Calculated properties

r²SCAN predicts that orthorhombic titanium boride (Ti11B10) (Cmmm, no. 65) has a B_0 of 202 GPa.
r²SCAN predicts that triclinic Sr2ZrSnSi2O10 (P-1, no. 2) has a total magnetic moment per atom of 0.00 Bohr magnetons per atom.
r2SCAN+rVV10 predicts that Al3AsS3 (C2221) has a total magnetic moment per atom of 0.00 Bohr magnetons per atom.
r2SCAN+rVV10 predicts that orthorhombic cesium tin chloride (CsSnCl3) (Pna21, no. 33) has a ρ of 3.54 g cm⁻³ and an atomisation energy per atom of 3.35 eV atom⁻¹. Experimentally, CsSnCl3 (monoclinic, P21/c) has a density of 3.45 g/cm³ (single crystal, directly measured density).
r²SCAN gives orthorhombic potassium nickel arsenide (K2NiAs2) (Cmcm, no. 63) an enthalpy of formation of -0.35 eV atom⁻¹.
r2SCANh gives monoclinic lithium hafnium selenide (Li2HfSe3) (C2/m, no. 12) a computed E_g of 2.14 eV.
r2SCAN+rVV10 predicts that LiBiSe2 (P-3m1) has a shear modulus G of 23 GPa and a Young's modulus (Y) of 58 GPa.
r²SCAN predicts that cubic yttrium thorium nitride (Y7ThN8) (Fm-3m, no. 225) has a surface energy of the most stable facet and termination of 1.02 J/m² and an electron work function for the energetically most favorable surface orientation and termination of 1.60 eV.